DFT results

crystal & case & method & remark & minimum energy thermochemically required for the reaction at 0 K [eV] \\
\hline
gas-phase dissociative electron attachment e⁻ + SiEt3 → SiEt2⁻ + C2H5 & - & PBE0-D3(BJ)//ωB97X-D3(BJ) & not checked against measurements & 1.97 \\
gas-phase dissociative ionization e⁻ + GeMe3(NC4H8) → GeMe2(NC4H8) + CH3⁺ + 2 e⁻ & ligand: pyrrolidino & r2SCAN-D4//ωB97X-D3(BJ) & not checked against measurements & 13.14 \\
gas-phase dissociative ionization e⁻ + SiH2Me2 → SiHMe2 + H⁺ + 2 e⁻ & - & PBE0-D3(BJ)//ωB97X-D3(BJ) & not checked against measurements & 17.40 \\
fragmentation of gaseous RuF3(NH2) into RuF3 and NH2⁻ upon electron capture & - & PBE0-D3(BJ)//ωB97X-D3(BJ) & not checked against measurements; a ground state's spin is unsure & 1.95 \\
the gas-phase dissociative ionization e⁻ + CHCl3 → CCl3 + H⁺ + 2 e⁻ & - & r2SCAN-D4//ωB97X-D3(BJ) & - & 17.29 \\
CH$_2$⁻ + CHF fragmentation channel in DEA to gaseous C$_2$H$_3$F & parent molecule: fluoroethylene & CCSD(T)//ωB97X-D3(BJ) & not checked against measurements & 6.26 \\
the gas-phase dissociative electron attachment e⁻ + HfCl(OMe)2 → Hf(OMe)2 + Cl⁻ & - & ωB97M-V//ωB97X-D3(BJ) & not checked against measurements & 1.43 \\
gas-phase dissociative electron attachment e⁻ + Mo(MeCp)(CO)2 → Mo(CO)2⁻ + MeCp & - & B2GP-PLYP-D3(BJ)//ωB97X-D3(BJ) & not checked against measurements & 3.26 \\
gas-phase dissociative electron attachment e⁻ + SnMe2Br2 → SnMeBr2 + CH3⁻ & - & CCSD(T)//ωB97X-D3(BJ) & not checked against measurements & 2.84 \\
gas-phase dissociative electron attachment e⁻ + SiCl(NHMe) → SiCl⁻ + NHMe & - & r2SCAN-D4//ωB97X-D3(BJ) & not checked against measurements & 2.70 \\
the gas-phase dissociative electron attachment e⁻ + IrFCl2 → IrFCl + Cl⁻ & - & ωB97M-V//ωB97X-D3(BJ) & not checked against measurements & -1.17 \\
gas-phase dissociative ionization e⁻ + BH(NMe2)2 → BH(NMe2)⁺ + NMe2 + 2 e⁻ & - & ωB97M-V//ωB97X-D3(BJ) & not checked against measurements & 11.10 \\
gas-phase ion-pair formation e⁻ + NbO(OMe)2 → NbO(OMe)⁺ + OCH3⁻ + e⁻ & - & ωB97M-V//ωB97X-D3(BJ) & not checked against measurements & 10.35 \\
gas-phase ion-pair formation e⁻ + n-C3F7OCF=CF2 → CF3CF2CFOCFCF2⁺ + F⁻ + e⁻ & parent molecule: perfluoro(propyl vinyl ether) & B2GP-PLYP-D3(BJ)//ωB97X-D3(BJ) & not checked against measurements & 9.78 \\
the gas-phase dissociative ionization e⁻ + GeHMe → GeH⁺ + CH3 + 2 e⁻ & - & PBE0-D3(BJ)//ωB97X-D3(BJ) & not checked against measurements & 10.49 \\
gas-phase dissociative ionization e⁻ + BH(NMe3) → B(NMe3) + H⁺ + 2 e⁻ & - & CCSD(T)//ωB97X-D3(BJ) & not checked against measurements; a ground state's spin is unsure & 17.24 \\
dissociative electron attachment to gas-phase SnH(CF$_3$) yielding H⁻ and Sn(CF$_3$) & - & CCSD(T)//ωB97X-D3(BJ) & not checked against measurements & 1.87 \\
Cl-atom loss on electron ionization of gaseous IrHCl3 (products: IrHCl2⁺ + Cl + 2 e⁻) & - & CCSD(T)//ωB97X-D3(BJ) & not checked against measurements & 12.03 \\
the gas-phase dissociative ionization e⁻ + NbOF2 → NbOF⁺ + F + 2 e⁻ & - & r2SCAN-D4//ωB97X-D3(BJ) & not checked against measurements & 14.48 \\
the gas-phase dissociative ionization e⁻ + ZnCl2(OMe2) → ZnCl(OMe2) + Cl⁺ + 2 e⁻ & - & B2GP-PLYP-D3(BJ)//ωB97X-D3(BJ) & not checked against measurements & 17.48 \\
dissociative electron capture by gaseous GaH$_2$(PH$_3$) to give GaH(PH$_3$)⁻ and atomic hydrogen & - & B2GP-PLYP-D3(BJ)//ωB97X-D3(BJ) & not checked against measurements & 1.77 \\
gas-phase dissociative ionization e⁻ + GeEtCl3 → GeCl3⁺ + C2H5 + 2 e⁻ & - & r2SCAN-D4//ωB97X-D3(BJ) & not checked against measurements & 11.53 \\
electron-induced ion-pair dissociation of gaseous FeCl(CO)$_3$ into CO⁺ and FeCl(CO)$_2$⁻ & - & r2SCAN-D4//ωB97X-D3(BJ) & not checked against measurements; the double hybrid and the other functionals disagree; a ground state's spin is unsure & 12.56 \\
gas-phase dissociative ionization e⁻ + As(OEt)2 → As(OEt) + OEt⁺ (rearranged) + 2 e⁻ & - & CCSD(T)//ωB97X-D3(BJ) & not checked against measurements & 9.38 \\
the gas-phase ion-pair formation e⁻ + InF(OH)2 → In(OH)2⁺ + F⁻ + e⁻ & - & B2GP-PLYP-D3(BJ)//ωB97X-D3(BJ) & not checked against measurements & 8.89 \\
gas-phase dissociative ionization e⁻ + (CH2SiH2)2 → C2H7Si2 (SMILES [CH]1[SiH2]C[SiH2]1) + H⁺ + 2 e⁻ & parent molecule: 1,3-disilacyclobutane & CCSD(T)//ωB97X-D3(BJ) & not checked against measurements & 17.79 \\
the gas-phase dissociative electron attachment e⁻ + Ir(CO)(PH3) → Ir(CO)⁻ + PH3 & - & CCSD(T)//ωB97X-D3(BJ) & not checked against measurements; includes a large, rough spin-orbit shift & 0.33 \\
gas-phase dissociative electron attachment e⁻ + SiMe3F → SiMe3 + F⁻ & - & PBE0-D3(BJ)//ωB97X-D3(BJ) & not checked against measurements & 3.39 \\
the gas-phase dissociative ionization e⁻ + CF3OCF=CF2 → CF2CFO + CF3⁺ + 2 e⁻ & parent molecule: perfluoro(methyl vinyl ether) & PBE0-D3(BJ)//ωB97X-D3(BJ) & - & 11.23 \\
dissociative ionization of gaseous CFClBr$_2$ into CFClBr + Br⁺ + 2 e⁻ by electron impact & - & PBE0-D3(BJ)//ωB97X-D3(BJ) & - & 14.17 \\
process RhHCl$_2$(g) + e⁻ → RhHCl⁺(g, rearranged) + Cl(g) + 2e⁻ & - & ωB97M-V//ωB97X-D3(BJ) & not checked against measurements; a ground state's spin is unsure & 10.71 \\
electron-impact cracking of AlF$_2$Br gas to AlFBr⁺ + F + 2e⁻ & - & B2GP-PLYP-D3(BJ)//ωB97X-D3(BJ) & not checked against measurements & 14.55 \\